Relaxed structures from a DFT study of these cases:
- solid V(C10H21O)3O (C10H21O has SMILES CC(C)(C)C(C)([O-])C(C)(C)C); molecular crystal, an ordered model of a disordered crystal
- gaseous V(C10H21O)3O (C10H21O has SMILES CC(C)(C)C(C)([O-])C(C)(C)C); an ordered model of a disordered crystal

They can include metastable forms, forms that only their symmetry keeps from distorting, and reference structures, such as a clean host or a free molecule. Many lattices were held, and may come from another functional.

The crystal (V(C10H21O)3O), relaxed in rev-vdW-DF2 with the lattice free:
{"group": "C2/c", "cell": {"a": 33.68, "b": 8.125, "c": 23.279, "beta": 100.8}, "sites": [["C", "8f", 0.0233, 0.2814, 0.4755], ["C", "8f", 0.0357, 0.2024, 0.3767], ["C", "8f", 0.0407, 0.2073, 0.6545], ["C", "8f", 0.0418, 0.0047, 0.956], ["C", "8f", 0.0441, 0.4552, 0.2074], ["C", "8f", 0.0502, 0.1772, 0.4427], ["C", "8f", 0.0696, 0.2416, 0.7932], ["C", "8f", 0.076, 0.4681, 0.1198], ["C", "8f", 0.0803, 0.4735, 0.6839], ["C", "8f", 0.0814, 0.2776, 0.6858], ["C", "8f", 0.0879, 0.0002, 0.7383], ["C", "8f", 0.088, 0.4642, 0.9503], ["C", "8f", 0.0945, 0.1874, 0.7475], ["C", "8f", 0.097, 0.2138, 0.4634], ["C", "8f", 0.1146, 0.3845, 0.445], ["C", "8f", 0.1195, 0.4474, 0.217], ["C", "8f", 0.1218, 0.0716, 0.444], ["C", "8f", 0.123, 0.3787, 0.3822], ["C", "8f", 0.1395, 0.2111, 0.7743], ["C", "8f", 0.1553, 0.4186, 0.4862], ["C", "8f", 0.1953, 0.2585, 0.0964], ["C", "8f", 0.2068, 0.0377, 0.1927], ["C", "8f", 0.2145, 0.0311, 0.6342], ["C", "8f", 0.2181, 0.3544, 0.3055], ["C", "8f", 0.2224, 0.3305, 0.6687], ["C", "8f", 0.2225, 0.0686, 0.0304], ["C", "8f", 0.2258, 0.1167, 0.0952], ["C", "8f", 0.2318, 0.3121, 0.8824], ["C", "8f", 0.2405, 0.2544, 0.4079], ["C", "8f", 0.2447, 0.1839, 0.6468], ["H", "8f", 0.0041, 0.1595, 0.3651], ["H", "8f", 0.0081, 0.2383, 0.0369], ["H", "8f", 0.0089, 0.0243, 0.9481], ["H", "8f", 0.0151, 0.4946, 0.6841], ["H", "8f", 0.0184, 0.2033, 0.6836], ["H", "8f", 0.0235, 0.413, 0.4652], ["H", "8f", 0.0276, 0.2811, 0.6161], ["H", "8f", 0.0327, 0.2667, 0.5231], ["H", "8f", 0.0359, 0.3323, 0.3636], ["H", "8f", 0.0368, 0.2357, 0.7764], ["H", "8f", 0.0433, 0.3211, 0.2002], ["H", "8f", 0.0448, 0.0813, 0.6395], ["H", "8f", 0.0459, 0.4756, 0.2544], ["H", "8f", 0.0483, 0.4871, 0.5913], ["H", "8f", 0.0534, 0.131, 0.3501], ["H", "8f", 0.054, 0.0373, 0.0018], ["H", "8f", 0.0544, 0.091, 0.9275], ["H", "8f", 0.0556, 0.0331, 0.229], ["H", "8f", 0.0599, 0.4623, 0.9173], ["H", "8f", 0.075, 0.3326, 0.1187], ["H", "8f", 0.0762, 0.1579, 0.8311], ["H", "8f", 0.0772, 0.3665, 0.8097], ["H", "8f", 0.0803, 0.4546, 0.9941], ["H", "8f", 0.0958, 0.3535, 0.3491], ["H", "8f", 0.1018, 0.0653, 0.2786], ["H", "8f", 0.1018, 0.0464, 0.2024], ["H", "8f", 0.102, 0.4932, 0.6006], ["H", "8f", 0.1052, 0.3525, 0.9433], ["H", "8f", 0.1115, 0.0418, 0.3975], ["H", "8f", 0.1188, 0.0394, 0.9699], ["H", "8f", 0.1198, 0.3164, 0.2048], ["H", "8f", 0.1219, 0.4526, 0.2647], ["H", "8f", 0.1347, 0.4999, 0.372], ["H", "8f", 0.1461, 0.2867, 0.377], ["H", "8f", 0.1463, 0.3344, 0.7926], ["H", "8f", 0.1464, 0.4942, 0.7052], ["H", "8f", 0.1483, 0.122, 0.8103], ["H", "8f", 0.1508, 0.4498, 0.5305], ["H", "8f", 0.154, 0.1033, 0.4502], ["H", "8f", 0.1585, 0.1887, 0.7416], ["H", "8f", 0.1639, 0.2193, 0.0807], ["H", "8f", 0.1699, 0.4751, 0.9693], ["H", "8f", 0.1763, 0.3138, 0.4898], ["H", "8f", 0.1779, 0.104, 0.1862], ["H", "8f", 0.1961, 0.0103, 0.5158], ["H", "8f", 0.1973, 0.3739, 0.6351], ["H", "8f", 0.1974, 0.3122, 0.1402], ["H", "8f", 0.1986, 0.2441, 0.2986], ["H", "8f", 0.1997, 0.4557, 0.3173], ["H", "8f", 0.2023, 0.3574, 0.0676], ["H", "8f", 0.2058, 0.0605, 0.7246], ["H", "8f", 0.2075, 0.3966, 0.8892], ["H", "8f", 0.2104, 0.3019, 0.7084], ["H", "8f", 0.2186, 0.1809, 0.0034], ["H", "8f", 0.2193, 0.3405, 0.4226], ["H", "8f", 0.2242, 0.1368, 0.3975], ["H", "8f", 0.2265, 0.3845, 0.2632], ["H", "8f", 0.2268, 0.2787, 0.8357], ["H", "8f", 0.2283, 0.1984, 0.907], ["H", "8f", 0.2308, 0.1236, 0.2119], ["H", "8f", 0.2342, 0.2685, 0.5556], ["H", "8f", 0.244, 0.4331, 0.6795], ["H", "8f", 0.2495, 0.005, 0.0213], ["O", "8f", 0.1036, 0.0646, 0.0941], ["O", "8f", 0.1048, 0.2152, 0.5265], ["O", "8f", 0.1116, 0.234, 0.6516], ["O", "8f", 0.177, 0.0994, 0.6032], ["V", "8f", 0.1238, 0.1161, 0.5936]]}

A free molecule (30 C, 63 H, 4 O and 1 V atoms), relaxed in rev-vdW-DF2:
98
pbc="F F F"
H -0.942 3.204 0.937
H -2.592 3.867 0.843
H -1.787 3.273 -0.621
H 0.597 -0.76 3.331
H 0.656 -2.4 4.024
H -0.812 -1.832 3.205
H 3.279 1.091 -0.301
H 4.183 1.24 -1.828
H 3.52 -0.33 -1.337
H -3.953 -0.393 2.327
H -2.18 -0.478 2.43
H -3.132 0.093 3.818
H -4.384 2.296 3.652
H -5.106 1.82 2.106
H -4.21 3.358 2.243
H -2.063 2.002 4.191
H -1.758 3.289 3.015
H -0.826 1.773 2.932
H -3.576 0.898 -2.537
H -2.221 1.94 -2.073
H -2.163 0.2 -1.706
H -4.062 3.377 -1.015
H -5.153 2.717 0.227
H -5.261 2.146 -1.446
H -5.054 0.143 0.702
H -3.659 -0.809 0.111
H -4.913 -0.249 -1.019
H -0.226 -5.013 -0.241
H 1.421 -4.887 0.394
H 0.772 -3.606 -0.673
H -0.871 -4.14 3.322
H 0.602 -5.034 2.877
H -0.937 -5.401 2.079
H -2.076 -3.913 0.64
H -1.374 -2.396 0.023
H -1.975 -2.493 1.695
H 4.19 -2.513 0.725
H 2.772 -1.789 -0.064
H 2.924 -3.556 0.059
H 3.898 -3.757 2.919
H 2.562 -4.71 2.253
H 2.341 -3.79 3.767
H 2.739 -1.25 3.733
H 2.737 -0.355 2.193
H 4.121 -1.383 2.634
H 0.445 4.23 -2.512
H -0.22 2.714 -1.863
H 0.132 2.868 -3.599
H 3.422 3.265 -0.794
H 1.787 3.035 -0.125
H 2.159 4.462 -1.123
H 2.813 4.265 -3.425
H 2.498 2.835 -4.421
H 3.88 2.855 -3.29
H 2.951 -0.656 -5.024
H 3.975 -0.391 -3.603
H 3.448 0.989 -4.595
H -0.256 0.629 -3.686
H 0.519 -0.304 -4.987
H 0.875 1.422 -4.824
H 0.573 -1.375 -2.326
H 2.312 -1.715 -2.169
H 1.499 -1.988 -3.719
O 1.111 1.339 1.502
O -1.406 0.735 0.517
O 0.61 -1.305 0.843
O 0.921 0.72 -1.191
C -1.919 3.09 0.451
C 0.284 -1.801 3.179
C 3.327 0.749 -1.343
C -3.061 0.108 2.719
C -4.231 2.304 2.561
C -1.819 2.198 3.136
C -2.822 1.078 -1.753
C -4.559 2.462 -0.658
C -4.335 0.027 -0.121
C 0.526 -4.303 0.141
C -0.317 -4.584 2.482
C -1.448 -3.047 0.905
C 3.102 -2.61 0.582
C 2.806 -3.771 2.769
C 3.023 -1.301 2.672
C 0.481 3.132 -2.595
C 2.349 3.384 -1.003
C 2.832 3.162 -3.427
C 3.135 0.026 -4.177
C 0.678 0.504 -4.254
C 1.54 -1.32 -2.844
C -2.48 1.682 0.715
C 0.828 -2.328 1.84
C 2.011 1.079 -2.07
C -2.918 1.567 2.248
C -3.553 1.318 -0.413
C -0.062 -3.563 1.354
C 2.41 -2.528 1.956
C 1.917 2.657 -2.299
C 1.846 0.114 -3.333
V 0.331 0.399 0.447

A free molecule (30 C, 63 H, 4 O and 1 V atoms), relaxed in rev-vdW-DF2:
98
pbc="F F F"
H -0.368 3.427 -0.028
H -1.852 4.229 -0.591
H -1.06 3.004 -1.608
H 0.6 0.046 3.364
H 0.246 -1.283 4.495
H -1.038 -0.627 3.463
H 3.708 0.7 -0.627
H 4.254 -0.504 -1.819
H 3.119 -0.963 -0.529
H -3.962 1.019 2.158
H -2.242 0.759 2.53
H -3.2 1.914 3.482
H -4.704 3.241 1.135
H -3.525 4.548 0.834
H -3.938 4.081 2.494
H -1.712 3.571 3.3
H -1.164 4.328 1.796
H -0.525 2.732 2.272
H -3.272 0.565 -2.807
H -1.697 1.322 -2.491
H -2.163 -0.151 -1.613
H -3.285 3.381 -2.273
H -4.48 3.476 -0.959
H -4.731 2.358 -2.31
H -4.979 1.242 0.377
H -3.811 -0.11 0.267
H -4.891 0.26 -1.095
H -1.347 -4.736 1.152
H 0.286 -4.842 1.826
H -0.025 -3.83 0.384
H -1.701 -2.694 4.236
H -0.475 -3.983 4.191
H -2.06 -4.236 3.441
H -2.852 -2.99 1.59
H -1.8 -2.011 0.537
H -2.334 -1.375 2.108
H 3.57 -3.2 1.526
H 2.292 -2.536 0.484
H 2.096 -4.132 1.234
H 3.05 -3.616 4
H 1.49 -4.363 3.619
H 1.573 -2.984 4.75
H 2.735 -0.441 2.18
H 3.839 -1.577 2.992
H 2.569 -0.765 3.922
H 2.627 3.684 -2.101
H 2.982 2.528 -0.801
H 1.306 2.808 -1.302
H 4.079 1.037 -4.152
H 4.646 1.677 -2.591
H 3.964 2.77 -3.806
H 1.558 3.085 -4.098
H 0.395 1.882 -3.495
H 1.56 1.45 -4.78
H 2.657 -2.125 -4.784
H 3.911 -1.24 -3.895
H 2.801 -0.372 -4.992
H 0.323 -0.136 -4.44
H -0.315 -0.824 -2.929
H 0.238 -1.89 -4.24
H 1.529 -3.162 -2.93
H 1.21 -2.276 -1.421
H 2.89 -2.606 -1.941
O 1.333 1.425 1.234
O -1.256 1.044 0.326
O 0.406 -1.182 1.131
O 1.03 0.286 -1.278
C -1.307 3.274 -0.573
C 0.029 -0.881 3.495
C 3.393 -0.163 -1.226
C -3.036 1.514 2.468
C -3.761 3.688 1.479
C -1.425 3.364 2.257
C -2.54 0.799 -2.017
C -3.967 2.791 -1.644
C -4.286 0.71 -0.29
C -0.431 -4.157 1.352
C -1.267 -3.491 3.614
C -2.007 -2.282 1.582
C 2.479 -3.118 1.394
C 1.984 -3.402 3.818
C 2.797 -1.224 2.949
C 2.334 2.714 -1.669
C 3.867 1.766 -3.362
C 1.428 2.019 -3.849
C 2.872 -1.183 -4.254
C 0.444 -0.945 -3.713
C 1.882 -2.338 -2.291
C -2.135 2.169 0.105
C 0.391 -1.891 2.394
C 2.196 0.195 -2.126
C -2.61 2.67 1.544
C -3.236 1.638 -0.923
C -0.788 -2.959 2.247
C 1.877 -2.427 2.634
C 2.449 1.634 -2.766
C 1.861 -1.026 -3.106
V 0.404 0.425 0.374
